Simulation summary

Q: What does HSE06 give for the (110) facet of CaPd$_{5}$Sc$_{4}$ (space group P4/mmm, No. 123) (4.7 Å film) (remark: doubtful: it includes the strain energy of another functional's geometry)?
A: The surface energy is 1.09 J/m².

Task: estimate the PBEsol result for the (11$\bar{2}$0) facet of C$_{2}$SeSnTi$_{4}$ (space group P$\bar{6}$m2, No. 187) (4.8 Å film).
Answer: surface energy 2.20 J/m²

Task: estimate the r2SCAN result for the (100) facet of InPd$_{2}$Y$_{2}$ (space group P4/mbm, No. 127) (7.7 Å film).
Answer: surface energy 1.41 J/m²

Task: estimate the HSE06 result for the (110) facet of Ag$_{2}$Au$_{3}$ (space group P4/m, No. 83) (4.5 Å film) (remark: doubtful: it includes the strain energy of another functional's geometry).
Answer: surface energy 1.00 J/m²

Q: What does r2SCAN give for the (001) facet of Cl$_{3}$K (space group P$\bar{1}$, No. 2) (22.8 Å film)?
A: The surface energy is 0.06 J/m².

Q: What does r2SCAN+D3(BJ)-ATM give for the (0001) facet of Ag$_{3}$In$_{3}$Zn (space group P6$_{3}$/mmc, No. 194) (4.5 Å film)?
A: The surface energy is 0.88 J/m².

Q: What does optB88-vdW give for the (100) facet of LiO$_{4}$PZn (space group I$\bar{4}$, No. 82) (4.7 Å film) (remark: doubtful: it includes the strain energy of another functional's geometry)?
A: The surface energy is 0.92 J/m².

Task: estimate the SG4 result for the (110) facet of Ag$_{2}$Ba$_{4}$Pt (space group C2/m, No. 12) (9.0 Å film) (remark: doubtful: it includes the strain energy of another functional's geometry).
Answer: surface energy 0.57 J/m²